tetragonal Cu4Zn4Al [I4/mmm, tetragonal], mercury at the zinc position, 1/12 substitution by PBEsol => DOS near EF (about ±0.4 eV) 0.246 states/eV per atom
Ni2AgTe3 [P-3m1], neutral Ag vacancy, 36-atom cell by r2SCAN+rVV10 => DOS near EF (about ±0.4 eV) 0.356 states/eV per atom